{"formula": "the reaction Mo((CH3)3CN)2(N(CH3)2)2* → Mo((CH3)3CN)2(CH3NCH2)(N(CH3)2)* + H* on Mo(110) precovered with 24.0 B per nm²", "case": "1.75 nm² cell", "xc": "rev-vdW-DF2", "remark": "the search may have missed a lower arrangement of the layer", "modulus of the imaginary harmonic frequency of the transition structure on a rigid slab [cm^-1]": 776, "Q_ads^TS (Bader, net) [e]": -0.90, "zero-point energy contribution to the forward activation barrier [eV]": -0.18}